First-principles data

BiSb₃S₆, ultrathin sheet by GGA-PBE => formation energy per atom -0.25 eV per atom
TiSnSe₄ [P3̄m1, No. 164] by LDA => bulk modulus 41 GPa